First-principles data

formula	case	theory	remark	result
alpha-cristobalite SiO2(101) with 4.9 surface hydroxyls per nm² present as single silanols	bis(cyclopentadienyl)ruthenium adsorbed, simulation cell cross-section 1.63 nm²	transition-state theory on ωB97M-V//r2SCAN+rVV10	not checked against measurements	molecular desorption activation energy from the local Arrhenius slope at 250 °C 0.74 eV; 150 °C rate constant for desorption as the intact molecule, as log10(k/s⁻¹) 7.7; 250 °C rate constant for desorption as the intact molecule, as log10(k/s⁻¹) 9.4; 350 °C rate constant for desorption as the intact molecule, as log10(k/s⁻¹) 10.5; 450 °C rate constant for desorption as the intact molecule, as log10(k/s⁻¹) 11.3
clean Pt(111) surface	MoCl5 adsorbed on a full inhibitor layer of butylphosphonic acid (bound by BuPO3H2 → PC4H10O3* + ½ H2; 4.8 per nm²), less one molecule per cell,, surface cell area 1.67 nm², p = 10 Pa	transition-state theory on rev-vdW-DF2//r2SCAN+rVV10	not checked against measurements; the reference layer relaxed to a lower form; with estimated vibrations	log10 of the equilibrium fractional coverage by the intact molecule at 400 °C, ignoring reactions -4.5
clean (100) surface of TiN	reaction MoO2Cl2 → MoO2Cl2* (between the inhibitors) at a full inhibitor layer of isopropanol (bound by iPrOH → C3H7O* + ½ H2; 5.0 per nm²), less one molecule per cell,, surface cell area 1.78 nm², p = 10 Pa	transition-state theory on optB88-vdW//r2SCAN+rVV10	not checked against measurements; a lower path may exist; from a constrained structure, not a true saddle; the top may be a constrained point on the way into the layer; with estimated vibrations	activation energy for reaction out of the adsorbed state from the Arrhenius equation at 400 °C 0.73 eV; common logarithm of the forward reaction rate coefficient (per second, from the adsorbed state) at 400 °C 9.4; log10(k_rev/s⁻¹) at 400 °C -5.5; log10 of the fraction of impinging molecules that react at 400 °C 0.0
model native oxide of W: a-WO3, 4.1 OH nm⁻²	reaction Si(nPr)(OMe)3 → Si(nPr)(OMe)2* + OMe* (Si(nPr)(OMe)3 = trimethoxy(propyl)silane), simulation cell cross-section 1.46 nm²	r2SCAN+rVV10	this method missed its lab check on barriers; a higher saddle may lie on the way; an unconfirmed saddle; one patch of a glass that a learned potential made	E_TS − E_IS, with the adsorbed state as initial state (IS) 1.02 eV; E_TS relative to the separated reactants -0.24 eV
a-HfO2 slab with 6.7 surface OH per nm²	reaction [C6H6N]* + GaCl3 → Cl* + [C6H6N]GaCl2 at a full inhibitor layer of aniline (bound by aniline + OH* → C6H6N* + H2O; 4.2 per nm²), less one molecule per cell,, surface cell area 1.19 nm², p = 10 Pa	transition-state theory on rev-vdW-DF2//r2SCAN+rVV10	not checked against measurements; from a constrained structure, not a true saddle; one patch of a glass that a learned potential made; with estimated vibrations	common logarithm of the forward reaction rate coefficient (per second, from the adsorbed state) at 250 °C 7.1
clean W(110) surface	tetrakis(ethylmethylamido)hafnium adsorbed on a full inhibitor layer of butanethiol (bound by BuSH → C4H9S* + ½ H2; 6.1 per nm²), less one molecule per cell,, surface cell area 1.48 nm², p = 10 Pa	transition-state theory on rev-vdW-DF2//r2SCAN+rVV10	not checked against measurements; the reference layer relaxed to a lower form; with estimated vibrations	log10 of the equilibrium fractional coverage by the intact molecule at 250 °C, ignoring reactions -11.5
clean Mo(110) surface	reaction MoF6 → MoF5* + F* at a full inhibitor layer of acetylacetone (enol) (bound by Hacac → C5H7O2* + ½ H2; 3.3 per nm²), simulation cell cross-section 1.54 nm²	optB88-vdW//r2SCAN+rVV10	not checked against measurements; the adsorbed precursor is ionized, so this holds only at about one per cell	E_TS − E_IS, with the adsorbed state as initial state (IS) 1.80 eV
amorphous Si2N2O (1.7 NH2/nm², 3.4 OH/nm², 3.4 NH/nm²)	bis(ethylcyclopentadienyl)ruthenium adsorbed on a full inhibitor layer of (dimethylamino)trimethylsilane (bound by SiMe3(NMe2) + H* → SiC3H9* + C2H7N; 2.5 per nm²), simulation cell cross-section 1.18 nm²	transition-state theory on ωB97M-V//r2SCAN+rVV10	not checked against measurements; one patch of a glass that a learned potential made; the slab has a lower form; with estimated vibrations	molecular desorption activation energy from the local Arrhenius slope at 250 °C 0.67 eV; 150 °C rate constant for desorption as the intact molecule, as log10(k/s⁻¹) 10.2; 250 °C rate constant for desorption as the intact molecule, as log10(k/s⁻¹) 11.8; 350 °C rate constant for desorption as the intact molecule, as log10(k/s⁻¹) 12.8